Compound & Symmetry & Method & Remark & Result \\
\hline
TaVRu$_2$ & P4/mmm & MACE-MPA-0 (machine-learned potential) & without LO-TO splitting & highest zone-center phonon 224 cm⁻¹ \\
YSH & P6$_3$/mmc & DFT-PBEsol & - & density 4.630 g/cm³; mean distance to the nearest neighbour 2.372 Å; lattice constant a 3.721 Å; lattice constant c 7.297 Å; mean distance from the Y site to its 3 nearest neighbours 2.148 Å \\